{"formula": "WFe2 Laves phase", "case": "element: Fe", "xc": "r²SCAN, contact part", "Fermi contact field at the iron nucleus [T]": 24.3}